Calculated properties

tetragonal intermetallic NaAu4In2 (I4/mcm), (100) face
functional: r²SCAN
surface energy per unit area: 0.57 J/m2

orthorhombic calcium indium arsenide Ca3In2As4 (Pnnm), (010) face
functional: r2SCAN+rVV10
surface energy per unit area: 0.86 J/m2

YHf3N4 (R-3m), (0001) surface
functional: PBEsol
surface energy per unit area: 2.42 J/m2

rhombohedral intermetallic Fe8Al3 (R-3m), (11-20) face
functional: r²SCAN
surface energy per unit area: 2.16 J/m2